Calculated properties

Compound, Space group, Case, Method, Remark, Result
SiCl3N(CH3)2/Mo5Si3(110) (Si-terminated), -, -, detailed balance with unit sticking on optB88-vdW//rev-vdW-DF2, the same calculation in rev-vdW-DF2 missed its lab check on binding energies, log10 k_des (s⁻¹) at 200 °C 10.4; log10 k_des (s⁻¹) at 300 °C 11.6; log10 k_des (s⁻¹) at 400 °C 12.4
AlN, -, "Au substituting for Al, in its lowest form at each charge", DD-r²SCAN, not checked against measurements, "lowest eigenvalue of the elastic dipole tensor in charge state -1, with the Fermi level at the VBM (positive for lattice expansion) 5.9 eV; middle eigenvalue of the elastic dipole tensor, charge state -1, E_F at the valence band maximum (positive for lattice expansion) 19.0 eV; highest principal component of the elastic dipole tensor, P_max (charge state -1, Fermi level at the valence band maximum, positive for expansion of the host) 19.0 eV"
"amorphous multicomponent oxide with In, Ga and Zn cations in a mole ratio of 1:2:1", -, "H atom (neighbours Ga at 1.66 Å (which has 3 O), In at 1.93 Å (4 O); nearest O at 2.51 and 2.70 Å) at an O vacancy holding one H (charge +1; as H on metal; the missing O was bonded to 1 In, 1 Ga and 1 Zn; nearest metals Ga at 1.8 Å, In at 2.1 Å, Zn at 2.5 Å, Ga at 2.8 Å and Zn at 3.4 Å)", r2SCAN meta-GGA, "such values missed their lab check, which had only other elements; a learned potential made the glass", ²H NMR quadrupolar coupling parameter C_Q 0.058 MHz; electric field gradient asymmetry parameter 0.40
wurtzite GaN with As on 8.33% of the anion sites, -, "stress-free, Ga48N44As4 cell", HSE06 hybrid DFT, not checked against measurements, static relative permittivity ε_r normal to c at constant strain 10.10; static dielectric tensor component ε_33 at fixed strain 11.68
"GaN(10-10), with one NH2 on each top Ga and one H on each top N", -, "reaction NH2* + H2S → SH* + NH3 (surface group's replacement), 0.99 nm² cell", rev-vdW-DF2//r²SCAN+rVV10, not checked against measurements; a higher saddle may lie on the way; the saddle covers only a later part of the step, activation energy from the start of the reaction path 1.05 eV; apparent barrier referenced to separated reactants 0.45 eV; backward barrier from the adsorbed products 1.26 eV
unsupported (001) nanosheet comprising 6 cationic layers of orthorhombic Pca21-ZrO2, -, "polar axis c, with 2 × (F⁻ added on the positive face and O replaced by F on the negative face) per 27 Å² cell, faces named by its polarization as cut", r²SCAN+rVV10, "not checked against measurements; the film left that phase as it relaxed, and what it became depends on the search", "area-normalized excess energy ΔE/2A (average of both faces, relative to the crystal and free HF and H2O at 0 K) -0.047 J/m²; E_rel w.r.t. bulk monoclinic P21/c, HF(g) and H2O(g) at 0 K 21.6 meV per cation; difference in vacuum energy level, positively poled face minus negatively poled face 0.00 eV"
β-Si3N4, P63/m, "S on N's site, charge -2, spin 1/2, on the N site with 3 Si at a mean 1.74 Å, about C1 symmetry, nucleus: Si with 4 N at 1.70 to 1.75 Å, 5.49 Å from the atom with the most spin", DD-PBE0 on HSE06 geometries, this charge is never the stable one; the isotropic part lacks core polarization, Si-29 contact hyperfine constant -19.5 MHz; anisotropic HF interaction constant b for ²⁹Si (defined by A∥ = a + 2b) -1.09 MHz
Mo/N-terminated β-Mo2N(001) with adsorbed MoO(NH)(OH), -, -, rev-vdW-DF2, -, O–H bond length in the adsorbate 0.97 Å